Simulation summary

## freestanding (011)-oriented Hf0.5Zr0.5O2 thin film 8 cation layers thick, cut from the ferroelectric orthorhombic Pca2_1 phase, 2 H2O adsorbed for every 37 Å² of each face, alternately stacked Hf and Zr planes, polar direction parallel to c
r²SCAN on r²SCAN+rVV10 geometries results
remark: the same calculation in r2SCAN+rVV10 missed its lab check; includes the effect of the field from its faces' net charge; the bare film is only metastable; it may have no barrier to the lower form; only metastable
binding energy per adsorbed H2O relative to the pristine film (negative for favorable binding): -1.644 eV

## freestanding (101)-oriented ZrO2 thin film 8 cation layers thick, cut from the ferroelectric orthorhombic Pca2_1 phase, P along c, adsorption of 2 OH⁻ on the P+ surface and 2 H⁺ on the P− surface per 37 Å²
LDA on r²SCAN+rVV10 geometries results
remark: not checked against measurements; includes the effect of the field from its faces' net charge; the bare film is only metastable; it may have no barrier to the lower form; only metastable
ΔE_rxn per pair of charges added to the faces (clean-slab reference, H2O consumed, exothermic if negative): -2.349 eV